First-principles data

formula  space group  case  method  remark  result
Zn3SSeTe  P3m1  point defect V_Zn^0 (next to 3 Se and 1 Te), 24-atom supercell, +0.75% in-plane biaxial strain, (0001)-oriented in the ordered crystal's frame, pure-element reservoirs  LAK  doubtful: it includes the strain energy of another functional's geometry  defect formation energy 3.07 eV
Ti2ZrSSe5  P3m1  point defect Bi_Se (site 3 of 5), 20% Bi substitution  DFT-LDA  -  density of states within about 0.4 eV of the Fermi level 0.387 states/eV per atom
Ge2SiH  -  nanosheet, Br substitution at the outermost H sites  GGA-PBEsol  -  ionization potential 5.37 eV
dhcp silver  -  -  EAM (force field)  -  highest zone-centre vibration of the computed cell 169.6 cm⁻¹
Fe3AlH  Pm-3m  point defect V_Fe^0, 40-site supercell, all Δμ = 0 relative to the elemental phases  GGA-PBEsol  -  defect formation energy 1.15 eV
Nb  -  (001) film, about 10 Å thick  GGA-PBE  -  work function 3.60 eV
ZrNF (zirconium nitride fluoride)  F-43m  (110) surface, 3.6 Å thick  HSE  -  computed smallest direct gap 4.887 eV
ordered AlAs0.5P0.5  P-4m2  -  PBEsol+D3(BJ)  doubtful  static permittivity 10.8